{"compound": "NaLiScSbS4", "space_group": "P2/m, #10", "method": "HSE06", "remark": "doubtful", "directionally averaged hole effective mass (harmonic mean) [m_0]": 0.320}